Computed values

413 MAX phase AlTi4N3 by r2SCAN + spin-orbit coupling (remark: The undoped crystal's own electrons and holes change the coefficient by 10 μV/K or more up to 10²¹ per cm³ at 300 K, up to 10²¹ at 600 K and up to 10²¹ at 900 K, and the second set's often at heavier doping and lower temperature too. Those values, of which some even have their sign reversed, hang on the overlap, and on giving electrons and holes the same relaxation time. r2SCAN can close a real gap. HSE06 gives these bands no gap) -> undoped Seebeck coefficient (300 K) -8 μV/K
AuInS2 in P63/mmc by HSE06 + spin-orbit coupling -> undoped Seebeck coefficient (a, 900 K) -498 μV/K, undoped Seebeck coefficient (c, 900 K) -378 μV/K
La2GaN3 in C2/c by r2SCAN + spin-orbit coupling -> undoped Seebeck coefficient (best conducting, 900 K) -200 μV/K, undoped Seebeck coefficient (second, 900 K) -896 μV/K, undoped Seebeck coefficient (third, 900 K) 241 μV/K
VRuAs in F-43m by HSE06 + spin-orbit coupling -> undoped Seebeck coefficient (600 K) -25 μV/K, undoped Seebeck coefficient (900 K) 10 μV/K
Heusler LiAg2In by HSE06 + spin-orbit coupling -> undoped Seebeck coefficient (300 K) 0 μV/K, undoped Seebeck coefficient (600 K) 1 μV/K, undoped Seebeck coefficient (900 K) 1 μV/K
Ba2MgAsP in Cmc21 by HSE06 + spin-orbit coupling -> undoped Seebeck coefficient (a, 600 K) -348 μV/K, undoped Seebeck coefficient (b, 600 K) -354 μV/K, undoped Seebeck coefficient (c, 600 K) -350 μV/K
Ca3PbH2 in Cmcm by r2SCAN + spin-orbit coupling (remark: The undoped crystal's own electrons and holes change the coefficient by 10 μV/K or more up to 10¹⁸ per cm³ at 300 K, up to 10¹⁹ at 600 K and up to 10¹⁹ at 900 K, and the second set's often at heavier doping and lower temperature too. Those values hang on the gap, and on giving electrons and holes the same relaxation time. r2SCAN usually makes a gap too narrow. HSE06 gives these bands a gap of 0.26 eV) -> undoped Seebeck coefficient (b, 600 K) -137 μV/K, undoped Seebeck coefficient (b, 900 K) -125 μV/K
SnBS3 in P21/c by r2SCAN + spin-orbit coupling -> undoped Seebeck coefficient (900 K) -723 μV/K
Ba2Ag2AsP in P-6m2 by r2SCAN + spin-orbit coupling (remark: The undoped crystal's own electrons and holes change the coefficient by 10 μV/K or more up to 10¹⁸ per cm³ at 600 K and up to 10¹⁹ at 900 K, and the second set's often at heavier doping and lower temperature too. Those values hang on the gap, and on giving electrons and holes the same relaxation time. r2SCAN usually makes a gap too narrow. HSE06 gives these bands a gap of 0.74 eV) -> undoped Seebeck coefficient (c, 300 K) 10 μV/K, undoped Seebeck coefficient (c, 600 K) -1 μV/K, undoped Seebeck coefficient (c, 900 K) -11 μV/K
Ru2B3 in P63/mmc by r2SCAN + spin-orbit coupling (remark: The undoped crystal's own electrons and holes change the coefficient by 10 μV/K or more up to 10²¹ per cm³ at 300 K, up to 10²¹ at 600 K and up to 10²¹ at 900 K, and the second set's often at heavier doping and lower temperature too. Those values hang on the overlap, and on giving electrons and holes the same relaxation time. r2SCAN can close a real gap) -> undoped Seebeck coefficient (600 K) 4 μV/K, undoped Seebeck coefficient (900 K) 6 μV/K
PdO2 in Pnnm by HSE06 + spin-orbit coupling -> undoped Seebeck coefficient (a, 600 K) -685 μV/K, undoped Seebeck coefficient (a, 900 K) -569 μV/K, undoped Seebeck coefficient (b, 600 K) -290 μV/K, undoped Seebeck coefficient (b, 900 K) -291 μV/K, undoped Seebeck coefficient (c, 600 K) -472 μV/K, undoped Seebeck coefficient (c, 900 K) -445 μV/K
SrAg6F8 in R-3 by r2SCAN + spin-orbit coupling (remark: The undoped crystal's own electrons and holes change the coefficient by 10 μV/K or more up to 10¹⁸ per cm³ at 600 K and up to 10¹⁹ at 900 K, and the second set's often at heavier doping and lower temperature too. Those values, of which some even have their sign reversed, hang on the gap, and on giving electrons and holes the same relaxation time. r2SCAN usually makes a gap too narrow. HSE06 gives these bands a gap of 2.39 eV; The holes are so heavy that they may hop rather than move in bands, which the calculation assumes) -> undoped Seebeck coefficient (a, 600 K) -913 μV/K, undoped Seebeck coefficient (c, 600 K) -928 μV/K
Sr2CuZn2P3 in P6_3/mmc by r2SCAN + spin-orbit coupling (remark: The undoped crystal's own electrons and holes change the coefficient by 10 μV/K or more up to 10¹⁹ per cm³ at 600 K and up to 10²⁰ at 900 K, and the second set's often at heavier doping and lower temperature too. Those values hang on the gap, and on giving electrons and holes the same relaxation time. r2SCAN usually makes a gap too narrow. HSE06 gives these bands a gap of 0.81 eV) -> undoped Seebeck coefficient (c, 300 K) -694 μV/K, undoped Seebeck coefficient (c, 600 K) -468 μV/K
2H-WSe2 in P6_3/mmc by HSE06 + spin-orbit coupling -> undoped Seebeck coefficient (600 K) -166 μV/K
NiHf2S4 in Cm by HSE06 + spin-orbit coupling -> undoped Seebeck coefficient (600 K) -64 μV/K, undoped Seebeck coefficient (900 K) -61 μV/K
BaTeS3 in Pnma by r2SCAN + spin-orbit coupling -> undoped Seebeck coefficient (900 K) -42 μV/K
Co2PdNb4Se12 in C2/m by r2SCAN + spin-orbit coupling (remark: The undoped crystal's own electrons and holes change the coefficient by 10 μV/K or more up to 10²⁰ per cm³ at 300 K, up to 10²¹ at 600 K and up to 10²¹ at 900 K, and the second set's often at heavier doping and lower temperature too. Those values, of which some even have their sign reversed, hang on the overlap, and on giving electrons and holes the same relaxation time. r2SCAN can close a real gap) -> undoped Seebeck coefficient (best conducting, 900 K) -14 μV/K, undoped Seebeck coefficient (second, 300 K) -16 μV/K, undoped Seebeck coefficient (second, 600 K) 22 μV/K, undoped Seebeck coefficient (second, 900 K) 55 μV/K
SrSn3Se4 in Pm by HSE06 + spin-orbit coupling -> undoped Seebeck coefficient (second, 900 K) -5 μV/K
MoCr2Si6 in C222 by HSE06 + spin-orbit coupling -> undoped Seebeck coefficient (a, 600 K) -159 μV/K, undoped Seebeck coefficient (a, 900 K) -93 μV/K, undoped Seebeck coefficient (b, 600 K) -114 μV/K, undoped Seebeck coefficient (b, 900 K) -4 μV/K, undoped Seebeck coefficient (c, 600 K) 685 μV/K, undoped Seebeck coefficient (c, 900 K) 588 μV/K
C12H2AgBr2N4 in P-1 by HSE06 + spin-orbit coupling -> undoped Seebeck coefficient (300 K) -8 μV/K
NbSiSb in P4/nmm by r2SCAN + spin-orbit coupling (remark: The undoped crystal's own electrons and holes change the coefficient by 10 μV/K or more up to 10²¹ per cm³ at 300 K, up to 10²¹ at 600 K and up to 10²¹ at 900 K, and the second set's often at heavier doping and lower temperature too. Those values, of which some even have their sign reversed, hang on the overlap, and on giving electrons and holes the same relaxation time. HSE06 gives these bands no gap) -> undoped Seebeck coefficient (c, 300 K) -5 μV/K
BaAgBiSe3 in P21/m by r2SCAN + spin-orbit coupling (remark: The undoped crystal's own electrons and holes change the coefficient by 10 μV/K or more up to 10¹⁸ per cm³ at 600 K and up to 10¹⁹ at 900 K, and the second set's often at heavier doping and lower temperature too. Those values, of which some even have their sign reversed, hang on the gap, and on giving electrons and holes the same relaxation time. r2SCAN usually makes a gap too narrow. HSE06 gives these bands a gap of 1.00 eV) -> undoped Seebeck coefficient (300 K) -635 μV/K
C8H6CdCl2N4 in Cmcm by r2SCAN + spin-orbit coupling -> undoped Seebeck coefficient (900 K) -276 μV/K
Ag2TeS in Cmc21 by r2SCAN + spin-orbit coupling (remark: The undoped crystal's own electrons and holes change the coefficient by 10 μV/K or more up to 10²⁰ per cm³ at 300 K, up to 10²⁰ at 600 K and up to 10²¹ at 900 K, and the second set's often at heavier doping and lower temperature too. Those values, of which some even have their sign reversed, hang on the overlap, and on giving electrons and holes the same relaxation time. r2SCAN can close a real gap. HSE06 gives these bands no gap) -> undoped Seebeck coefficient (a, 600 K) -2 μV/K